DFT results

compound & symmetry & case & method & average outward relaxation of the first-neighbor shell around the defect [Å] & maximum change in position of a host atom [Å] \\
\hline
orthorhombic Cd1 Hg2 Te3 & Pmm2, no. 25 & neutral Hg-site vacancy (site 3 of 3), 24-atom simulation cell & r²SCAN & -0.230 & 0.325 \\
TaMoS3Te & Pm & neutral Ta vacancy (4-fold site), 24-atom cell & r²SCAN+D3(BJ) & 0.020 & 0.341 \\
tetragonal Cu1 Ga3 Ir4 La2 & P-4m2, no. 115 & neutral La-on-Ga antisite (4-fold site), 30-atom simulation cell & r²SCAN & 0.191 & 0.200 \\
triclinic Cl6 I1 Se6 W1 & P-1, no. 2 & neutral Se-site vacancy (site 2 of 3), 28-atom simulation cell & r²SCAN+D3(BJ) & -0.646 & 1.034 \\